Simulation summary

Crystal; Space group; Case; Theory; Volume [Å³ per atom]
Sr2SnSb2; Immm; -; r2SCAN; 32.8
Mo2WRu4Co; C2/m; -; PBEsol; 13.7
CuAl6; C2/m; external pressure of 5 GPa; PBEsol; 14.7
CoNiCu4Al4; Cm; uniaxially strained by +1% along [001]; PBEsol; 12.9